MnIn2SnO6 in R-3, point defect Va(In)^{×}, 30 atoms per supercell, pure elements as reference by r²SCAN+rVV10 (remark: not the ground state; doubtful: it includes the strain energy of another functional's geometry) => formation energy E_f 4.0 eV
SrB2PbO6 in R-3, point defect Va(Sr)^{×}, calculated in a cell of 40 atoms by hybrid DFT (HSE06) => calculated widest band gap in the vicinity of the Fermi level 2.683 eV, calculated HOMO-LUMO energy gap ΔE_HL 0.044 eV, net spin magnetic moment per cell 2 Bohr magnetons, maximum site-projected spin moment 0.159 Bohr magnetons
BaSrIn in F-43m, (110) surface, slab thickness = 11.5 Å by DFT (PBEsol) => electronic density of states near the Fermi level (within about 0.2 eV) 1.417 states/eV per atom
Hg3Zn2Te5 in C2 by SevenNet-l3i5 (machine-learned potential) => atomic volume 34 Å³/atom
SbAs3Se6 in Pmc2_1 by r²SCAN+D3(BJ) => calculated band gap 0.6 eV
LiH2N in C2/c, sheet, 2-layer slab by HSE06+D3 => energy of cleavage 0.3 J/m²
CrRh5 in P-62m, (10-10) surface, slab thickness = 4.0 Å by DFT (r2SCAN) => electronic density of states near the Fermi level (within about 0.2 eV) 1.413 states/eV per atom, degree of spin polarisation around E_F 20.28 %, maximum site-projected spin moment 2.884 Bohr magnetons
Sr5AgZn4 in P4/mmm by N12 => electronic density of states near the Fermi level (within about 0.2 eV) 0.706 states/eV per atom